Simulation summary

We ran PBE on Cu2Al3 in P-3m1 and found that its volume is 15.0 Å³ per atom.